DFT results

Boltzmann transport at a constant relaxation time (r²SCAN's bands fitted to HSE06's, with spin-orbit coupling) predicts that Al2Si7As2 (R3m) has an n-type PF_max (300 K, τ = 10 fs) of 11.3 μW/(cm K²), a maximum n-type power factor along the best axis at 300 K (τ = 10 fs) of 17.2 μW/(cm K²), a p-type PF_max (300 K, τ = 10 fs) of 4.5 μW/(cm K²), a maximum p-type power factor along the best axis at 300 K (τ = 10 fs) of 7.7 μW/(cm K²), a Seebeck coefficient α (no doping, 300 K) of -182 uV/K and a conductivity effective mass at an electron concentration of 10²⁰ cm⁻³ and 300 K of 0.37 m_e. Boltzmann transport at a constant relaxation time (r²SCAN's bands fitted to HSE06's, with spin-orbit coupling) predicts that β-mercury sulfide has an n-type PF_max (300 K, τ = 10 fs) of 0.8 μW/(cm K²), a maximum n-type power factor along the best axis at 300 K (τ = 10 fs) of 0.8 μW/(cm K²), a p-type PF_max (300 K, τ = 10 fs) of 13.2 μW/(cm K²), a maximum p-type power factor along the best axis at 300 K (τ = 10 fs) of 13.2 μW/(cm K²), a conductivity effective mass at a hole concentration of 10²⁰ cm⁻³ and 300 K of 0.73 m_e and a thermopower at 300 K for hole doping of 10²⁰ cm⁻³ within the constant scattering time approximation of 178 uV/K. Boltzmann transport at a constant relaxation time (r²SCAN's bands fitted to HSE06's, with spin-orbit coupling) gives hafnium monosulfide (I4_1md) an n-type PF_max (300 K, τ = 10 fs) of 19.6 μW/(cm K²), a maximum n-type power factor along the best axis at 300 K (τ = 10 fs) of 21.5 μW/(cm K²), a p-type PF_max (300 K, τ = 10 fs) of 3.0 μW/(cm K²), a maximum p-type power factor along the best axis at 300 K (τ = 10 fs) of 3.9 μW/(cm K²), a Seebeck coefficient α (no doping, 300 K) of 124 uV/K and a conductivity effective mass at an electron concentration of 10²⁰ cm⁻³ and 300 K of 0.34 m_e. Boltzmann transport at a constant relaxation time (r²SCAN's bands fitted to HSE06's, with spin-orbit coupling) predicts that AgCuHgSnTe4 (I-4) has an n-type PF_max (300 K, τ = 10 fs) of 3.4 μW/(cm K²), a maximum n-type power factor along the best axis at 300 K (τ = 10 fs) of 3.6 μW/(cm K²), a p-type PF_max (300 K, τ = 10 fs) of 4.5 μW/(cm K²), a maximum p-type power factor along the best axis at 300 K (τ = 10 fs) of 4.9 μW/(cm K²), a Seebeck coefficient α (no doping, 300 K) of -164 uV/K and a conductivity effective mass at an electron concentration of 10²⁰ cm⁻³ and 300 K of 0.20 m_e. Boltzmann transport at a constant relaxation time (r²SCAN's bands fitted to HSE06's, with spin-orbit coupling) gives Ag2HgGeTe4 (I-4) an n-type PF_max (300 K, τ = 10 fs) of 0.8 μW/(cm K²), a maximum n-type power factor along the best axis at 300 K (τ = 10 fs) of 0.8 μW/(cm K²), a p-type PF_max (300 K, τ = 10 fs) of 5.2 μW/(cm K²), a maximum p-type power factor along the best axis at 300 K (τ = 10 fs) of 5.4 μW/(cm K²), a conductivity effective mass at an electron concentration of 10²⁰ cm⁻³ and 300 K of 0.27 m_e and a Seebeck coefficient at 300 K and an electron concentration of 10²⁰ cm⁻³ in the constant relaxation time approximation of -56 uV/K.